- ZrSn3S7Te (space group P3m1), neutral V_Sn defect (site 1 of 3), 36 atoms/cell: r²SCAN-L average DOS within approximately ±0.4 eV of the Fermi level 0.071 states/eV per atom
- Co2CuPtNi3 intermetallic (space group P-1): MACE-MPA-0 (machine-learned potential) atomic volume 11.9 Å³/atom
- Sc2Nb2BiAs (space group Cmcm): r²SCAN mass per unit volume 7.586 g/cm³, average nearest-neighbour interatomic distance 2.855 angstrom, a-axis lattice constant 5.693 angstrom, unit cell dimension b 15.07 angstrom, lattice parameter c 5.710 angstrom, average distance from Bi to its 9 nearest neighbors 2.921 angstrom
- NbRhSb (niobium rhodium antimonide) (space group F-43m), (110) facet, 10.9 Å thick film: DFT-LDA work function 4.24 eV